Calculated properties

According to DD-r2SCAN, a N–Zn defect pair (N(O)–Zn(Ga)) in monoclinic Ga2O3 (most stable geometry for each charge state) (remark: the pair may not be bound; the supercell may bias an open shell's anisotropy; not checked against measurements) has a dE_f/dε_∥ ((001) biaxial strain, tension positive, charge state -1, E_F = E_VBM) of -145 meV/% and a dE_f/dε (uniaxial stress ∥ [100], tensile ε > 0, q = -1, E_F = E_VBM) of -30 meV/%. According to HSEsol, Zn on In's site next to Zr on In's site in bixbyite In2O3 in Ia-3 (in its lowest form at each charge) (remark: the supercell may bias an open shell's anisotropy; not checked against measurements) has a lowest (most negative or least positive) strain derivative of the formation energy among defect orientations, (001) biaxial tension, charge state +1, Fermi level at the valence band maximum of 7 meV/%, a (dE_f/dε_∥)_max over orientations, (001) biaxial strain, tension positive, q = +1, E_F = E_VBM of 76 meV/%, a strain derivative of the defect formation energy for uniaxial stress along [110] (tensile strain positive), charge state +1, E_F at the VBM, minimum over defect orientations of 2 meV/% and a max. dE_f/dε over orientations (uniaxial stress ∥ [110], tensile ε > 0, q = +1, E_F = E_VBM) of 38 meV/%. At the DD-r2SCAN level, a Sb–vacancy defect pair (Sb(Sn)–V(Sn)) in rutile SnO2 (most stable geometry for each charge state) (remark: the supercell may bias an open shell's anisotropy; not checked against measurements) shows a dE_f/dε_∥ ((001) biaxial strain, tension positive, charge state -2, E_F = E_VBM) of -129 meV/%, a strain derivative of the defect formation energy for uniaxial stress along [100] (tensile strain positive), charge state -2, E_F at the VBM, minimum over defect orientations of -35 meV/% and a max. dE_f/dε over orientations (uniaxial stress ∥ [100], tensile ε > 0, q = -2, E_F = E_VBM) of -16 meV/%. According to HSE06, Sr on La's site next to interstitial H in rhombohedral LaAlO3 in R-3c (in its lowest form at each charge) (remark: rough, as the host's stress is far from linear; the supercell may bias an open shell's anisotropy; depends on the cell's size; not checked against measurements) has a dE_f/dε_∥ ((001) biaxial strain, tension positive, charge state +1, E_F = E_VBM) of -89 meV/%, a strain derivative of the defect formation energy for uniaxial stress along [100] (tensile strain positive), charge state +1, E_F at the VBM, minimum over defect orientations of -71 meV/% and a max. dE_f/dε over orientations (uniaxial stress ∥ [100], tensile ε > 0, q = +1, E_F = E_VBM) of 46 meV/%.